crystal	symmetry	case	functional	remark	result
AgNi$_2$TeO$_6$	No. 1	-	r2SCAN+U	-	mean on-site force constant Φ$_{ii}$ of Ag 158 N/m; mean on-site force constant Φ$_{ii}$ of Ni 183 N/m; mean on-site force constant Φ$_{ii}$ of Te 620 N/m; mean on-site force constant Φ$_{ii}$ of O 203 N/m
Mo$_3$Se$_4$	No. 148	at T = 600 K	r2SCAN meta-GGA	metallic, and in good metals electrons carry most of the heat; the lattice part leaves out scattering by electrons, so may be too high	κ$_L$ 1.8 W/(m·K); κ$_L$ (isotopically pure) 1.8 W/(m·K); lattice thermal conductivity κ$_L$ for 100 nm grains 1.3 W/(m·K); thermal diffusivity α (lattice only) 0.99 mm²/s; C$_V$ 1.84 MJ/(m³ K); heat-capacity-weighted anharmonic phonon linewidth as a percentage of frequency 3.8
RbZn(HSeO$_3$)$_2$Br	No. 13	at T = 300 K	r2SCAN meta-GGA	-	median heat-carrier MFP 12 nm; median group velocity v$_g$ of the heat carriers 1.7 km/s; median phonon lifetime (heat-carrying modes) 6.6 ps
ZrNiBC	No. 129	-	r2SCAN meta-GGA	-	superconducting energy gap 0.70 meV; relative variation of the superconducting energy gap Δ 80 %; superconducting London penetration depth 53 nm; SC coherence length (ξ) 83 nm; phonon-enhanced Sommerfeld coefficient 7.1 mJ/(K² mol of formula units); DOS at E$_F$ summed over both spin channels 0.48 per eV per atom